DFT results

compound  space group  functional  formation energy [eV atom⁻¹]
CdZnO2  P4/mmm  PW91  -1.2